With DFT-PBEsol, we obtain for Nb2Cu3Al (space group P63/mmc) an elastic stiffness c13 of 138.2 GPa, an elastic stiffness c33 of 265.5 GPa, an elastic stiffness c44 of 78.72 GPa, a largest on-site spin moment of 0.229 μ_B, a VRH Poisson's ratio of 0.332 and a polycrystalline longitudinal sound velocity of 5.735 km/s. With DFT-PBEsol, we obtain for MgSSe2Zn2 (space group I-4m2) an elastic stiffness c13 of 51.92 GPa, an elastic stiffness c33 of 85.51 GPa, an elastic stiffness c44 of 28.49 GPa, a VRH Poisson's ratio of 0.335, a polycrystalline longitudinal sound velocity of 4.669 km/s and a vt (polycrystal) of 2.327 km/s. Calculations on Mo2IrCo (space group P4/mmm) with DFT-PBEsol yield an elastic stiffness c13 of 218.6 GPa, an elastic stiffness c33 of 487.6 GPa, an elastic stiffness c44 of 201.9 GPa, a VRH Poisson's ratio of 0.276, a polycrystalline longitudinal sound velocity of 6.224 km/s and a vt (polycrystal) of 3.464 km/s. With DFT-PBEsol, we obtain for aluminum monoxycarbide (space group I-42d) an elastic stiffness c13 of 121.4 GPa, an elastic stiffness c33 of 263.4 GPa, an elastic stiffness c44 of 120.9 GPa and a VRH Poisson's ratio of 0.289. Calculations on lithium hexachloroiridate(IV) (space group R-3) with rVV10 yield an elastic stiffness c13 of 10.74 GPa, an elastic stiffness c33 of 31.67 GPa, an elastic stiffness c44 of 7.10 GPa, a largest on-site spin moment of 0.522 μ_B and a VRH Poisson's ratio of 0.282. With DFT-PBEsol, we obtain for ordered Mg0.25Zn0.75Se0.75Te0.25 (space group R3m) an elastic stiffness c13 of 34.03 GPa, an elastic stiffness c33 of 99.08 GPa, an elastic stiffness c44 of 16.61 GPa, a VRH Poisson's ratio of 0.327, a polycrystalline longitudinal sound velocity of 4.137 km/s and a vt (polycrystal) of 2.099 km/s. Calculations on ordered Cd0.2Zn0.8Se0.8Te0.2 (space group I-4m2) with DFT-PBEsol yield an elastic stiffness c13 of 48.97 GPa, an elastic stiffness c33 of 78.55 GPa, an elastic stiffness c44 of 33.00 GPa, a VRH Poisson's ratio of 0.319, a polycrystalline longitudinal sound velocity of 4.065 km/s and a vt (polycrystal) of 2.095 km/s. Calculations on HgGeSe (space group P3m1) with DFT-PBEsol yield an elastic stiffness c13 of 26.37 GPa, an elastic stiffness c33 of 40.23 GPa, an elastic stiffness c44 of 15.84 GPa, a VRH Poisson's ratio of 0.326, a polycrystalline longitudinal sound velocity of 2.429 km/s and a vt (polycrystal) of 1.235 km/s. Calculations on FeIr4Zn (space group P4/mmm) with DFT-PBEsol (remark: not the ground state) yield an elastic stiffness c13 of 181.1 GPa, an elastic stiffness c33 of 348.4 GPa, an elastic stiffness c44 of 144.0 GPa, a largest on-site spin moment of 2.177 μ_B, a VRH Poisson's ratio of 0.274 and a polycrystalline longitudinal sound velocity of 4.967 km/s. With DFT-PBEsol, we obtain for ScNiCu (space group I4mm) an elastic stiffness c13 of 101.4 GPa, an elastic stiffness c33 of 187.9 GPa, an elastic stiffness c44 of 52.88 GPa and a VRH Poisson's ratio of 0.380. With DFT-PBEsol, we obtain for Ba3Ni2O6 (space group I4/mmm) an elastic stiffness c13 of 67.32 GPa, an elastic stiffness c33 of 171.9 GPa, an elastic stiffness c44 of 43.76 GPa, a largest on-site spin moment of 0.581 μ_B, a VRH Poisson's ratio of 0.301 and a polycrystalline longitudinal sound velocity of 5.197 km/s. Calculations on HfS6SnTi (space group R3) with r²SCAN+D3(BJ) yield an elastic stiffness c13 of 9.83 GPa, an elastic stiffness c33 of 34.28 GPa, an elastic stiffness c44 of 9.36 GPa and a VRH Poisson's ratio of 0.245. With DFT-PBEsol, we obtain for Co2EuSi2 (space group I4/mmm) an elastic stiffness c13 of 82.45 GPa, an elastic stiffness c33 of 178.7 GPa, an elastic stiffness c44 of 107.4 GPa, a largest on-site spin moment of 6.591 μ_B, a VRH Poisson's ratio of 0.217 and a polycrystalline longitudinal sound velocity of 5.812 km/s. Calculations on CoRhF6 (space group R-3) with DFT-PBEsol yield an elastic stiffness c13 of 38.81 GPa, an elastic stiffness c33 of 105.0 GPa, an elastic stiffness c44 of 57.01 GPa, a largest on-site spin moment of 2.828 μ_B, a VRH Poisson's ratio of 0.172 and a polycrystalline longitudinal sound velocity of 4.300 km/s. With DFT-PBEsol, we obtain for Zr2FeIn (space group P4/mmm) an elastic stiffness c13 of 112.9 GPa, an elastic stiffness c33 of 137.5 GPa, an elastic stiffness c44 of 4.05 GPa, a largest on-site spin moment of 1.019 μ_B and a VRH Poisson's ratio of 0.436. Calculations on AuCs2H5 (space group I4mm) with DFT-PBEsol yield an elastic stiffness c13 of 8.97 GPa, an elastic stiffness c33 of 18.46 GPa, an elastic stiffness c44 of 5.25 GPa, a VRH Poisson's ratio of 0.311, a polycrystalline longitudinal sound velocity of 2.055 km/s and a vt (polycrystal) of 1.076 km/s.